Calculated properties

Crystal & Space group & Method & Mean distance from the C site to its 4 nearest neighbours [Å] \\
\hline
C2Ge3Si7 & Cm & r2SCAN & 2.046 \\
C3Si5 & #8 & PBEsol & 1.887 \\
CSi7 & Cm & PBEsol & 2.034 \\
CSi11 & #5 & r2SCAN & 1.971 \\